DFT results

Compound, Case, Functional, Remark, Result
amorphous In-Zn-O with In:Zn = 5:1, "O atom (bonded to 4 In; 3.23 Å from the defect) at an O vacancy (charge 0; the missing O was bonded to 3 In; nearest metals In at 1.8 Å, In at 1.9 Å, In at 2.4 Å, Zn at 3.0 Å and In at 3.8 Å)", DFT-r2SCAN, such values missed their lab check; a learned potential made the glass, C_Q (e²qQ/h) of ¹⁷O 1.42 MHz; electric-field-gradient (EFG) asymmetry η 0.48
"arsenic dangling bond with three Ga neighbours plus an added H atom, near the interface of a HfO2 on GaAs(110) stack", 1.1 Å inside GaAs from its lower (110) interface with HfO2 (interface 2), DFT-HSE06, one site in one model; the passivant doesn't stay bonded at the defect; the defect moves or rebonds away from this site; its depth differs with its charge, "total spin moment in charge state -1 1 μB; max. Hirshfeld spin per atom (As, q = -1) 0.63 μB"
Si–O bond cleavage in Si(OSiH3)F2-OSiH3 (a cluster model of SiO2) by HF2⁻ in aqueous solution, "1 further explicit water, [etchant] = 1 M, associative path, not the lowest found", PBE0-D3(BJ)/SMD//B3LYP-D4, this method missed its lab check; with so few waters the barrier may be far off, Gibbs free energy barrier at 25 °C (largest rise from the reactants or any preceding minimum) 53.1 kJ/mol
fluorinated β-Ga2O3 (010) surface with an F coverage of 11.6 nm⁻², "ligand transfer F* + TiCl4 → Cl* + TiFCl3, which hands Cl to a top Ga atom (originally bonded to 3 F and 2 O; already with 2 Cl in place of as many F), 1.37 nm² slab cell", rev-vdW-DF2//r²SCAN+rVV10, "r2SCAN+rVV10 missed its lab check on barriers; a higher saddle may lie on the way; a more strongly bound state lies off this path; no saddle was found; the ligand ends on another atom; the surface is metastable, as it has a lower form", "effective activation energy Ea,eff (largest uphill climb from any state to a later one, desorption included) 0.51 eV"